Formula & System & Functional & Remark & Core-level Si 2p3/2 binding energy (from the vacuum level of the adsorbate-free surface, calibrated to one measured line) [eV] \\
\hline
amorphous InGaZnO₄ surface with OH at an areal density of 6.9 nm⁻² & Si atom (in C4H11O3Si; bonded to 3 O, and to O of the surface) of the adsorbed product of the step O-Si(OEt)3* + H2O → O-Si(OH)(OEt)2* + EtOH (earlier: Si(OEt)4 binds at O-H and loses OEt as EtOH), θ = 0.86 nm⁻² & HSE06 ΔSCF on r2SCAN+rVV10 geometries & its lab check passed, but had no case like this; one small patch, and a learned potential made the glass; the surface is metastable, as it has a lower form; the product may have lower forms & 106.49 \\